{"compound": "NaCl-type scandium monoselenide (110)", "system": "15.3 Å thin film", "method": "r2SCAN+D3(BJ)", "density of electronic states g(E) within roughly 0.2 eV on either side of the Fermi level [states/eV per atom]": 0.658}
{"compound": "scandium copper oxide Sc3CuO", "space_group": "Cmcm, no. 63", "system": "(110) slab, 9.4 Å thin film", "method": "HSE06", "density of electronic states g(E) within roughly 0.2 eV on either side of the Fermi level [states/eV per atom]": 0.609}
{"compound": "cadmium mercury selenide Cd3HgSe4", "space_group": "Pmn21, no. 31", "system": "substitutional Bi impurity at the Se site (site 1 of 3), 1/16 substitution", "method": "r2SCAN+D3(BJ)", "remark": "doubtful: it includes the strain energy of another functional's geometry", "ΔE_sub [eV]": 2.62}
{"compound": "zirconium molybdenum nitride ZrMo2N3", "space_group": "P63/mcm, no. 193", "system": "neutral missing N atom, simulation box of 36 atoms", "method": "r2SCAN", "average outward displacement of the defect's nearest neighbors [Å]": 0.011, "maximum displacement of a host atom from its unrelaxed position [Å]": 0.040}
{"compound": "HgSeTeZn (11-20)", "space_group": "P3m1, no. 156", "system": "6.4 Å thin film", "method": "r2SCAN", "ionization potential [eV]": 5.64}
{"compound": "MgY2Sc intermetallic", "space_group": "P4/mmm, no. 123", "system": "(110) slab, 7.4 Å thin film", "method": "LDA", "E_vac − EF [eV]": 3.37}
{"compound": "lead(II) titanate", "space_group": "P21/m, no. 11", "method": "r2SCAN", "calculated Eg [eV]": 2.48}
{"compound": "gold copper germanide Au2Cu8Ge", "space_group": "C2/m, no. 12", "method": "MACE-MPA-0 (machine-learned potential)", "compression modulus [GPa]": 114}
{"compound": "stannite Cu2HgSnSe4", "space_group": "I-42m", "system": "Zr substituting for Cu, 1 in 8", "method": "HSE06", "calculated HOMO-LUMO energy gap ΔEHL [eV]": 0.000}
{"compound": "GePdSe4", "space_group": "P2/m, no. 10", "system": "free-standing 2D crystal, 2L", "method": "LDA", "ionization potential [eV]": 5.62}
{"compound": "NbCo3 intermetallic", "space_group": "Fmmm, no. 69", "method": "MACE-MPA-0 (machine-learned potential)", "cell volume per atom [Å^3/atom]": 12.4}
{"compound": "magnesium cadmium zinc sulfide Mg2Cd2ZnS5", "space_group": "Imm2, no. 44", "system": "(100) slab, 6.0 Å thin film", "method": "HSE06", "ionization potential [eV]": 6.56}
{"compound": "L12 Pd3Sn", "system": "substitutional Rh impurity at the Sn site, 1/8 substitution", "method": "mBJ", "remark": "doubtful", "total spin magnetic moment of the cell [μB]": 0.926, "maximum local spin moment [μB]": 0.774}
{"compound": "BrPZn2", "space_group": "I-42d, no. 122", "system": "neutral Br-on-P antisite, 32 atoms per supercell, pure elements as reference", "method": "LDA", "remark": "doubtful: it includes the strain energy of another functional's geometry", "E_form [eV]": 1.83}
{"compound": "LaScP", "space_group": "I4/mmm", "system": "Lu substituting for Sc, 1 in 10", "method": "HSE06", "ΔE_sub [eV]": 0.34}
{"compound": "platinum (10-11)", "space_group": "P63/mmc, no. 194", "system": "8.6 Å thin film", "method": "vdW-DF", "density of electronic states g(E) within roughly 0.4 eV on either side of the Fermi level [states/eV per atom]": 1.360}
{"compound": "Ni7Cu2 intermetallic", "space_group": "P-31m, no. 162", "system": "neutral missing Cu atom, 27-atom simulation cell, Ni-rich chemical potentials", "method": "r2SCAN", "E_form [eV]": 1.60}
{"compound": "Al2W5", "space_group": "R-3m", "method": "HSE06", "cell volume per atom [Å^3/atom]": 15.6}
{"compound": "langasite-type Ba3Fe3O14Si2Ta", "system": "neutral Si self-interstitial, 46 atoms per supercell, pure elements as reference", "method": "BEEF-vdW", "remark": "not the ground state; doubtful: it includes the strain energy of another functional's geometry", "E_form [eV]": -2.19}
{"compound": "TiNb2 intermetallic", "space_group": "Cmcm, no. 63", "system": "(001) slab, 4.7 Å thin film", "method": "r2SCAN", "calculated Eg [eV]": 0.00}
{"compound": "breyite (monocalcium silicate)", "system": "substitutional Sn impurity at the Si site (site 1 of 3), 1/6 substitution", "method": "r2SCAN+rVV10", "ΔE_sub [eV]": 5.35}
{"compound": "PtAg5", "space_group": "P4/mmm", "method": "PBEsol", "calculated Eg [eV]": 0.00}
{"compound": "In5Ga3Te2Se6", "space_group": "Cm", "method": "PET-OMAD-S+D3(BJ) (machine-learned potential)", "cell volume per atom [Å^3/atom]": 27.0}
{"compound": "Pd7InGe2", "space_group": "I4/mmm", "system": "(100) surface, 8.0 Å film", "method": "PBEsol", "remark": "doubtful", "density of electronic states g(E) within roughly 0.2 eV on either side of the Fermi level [states/eV per atom]": 0.327}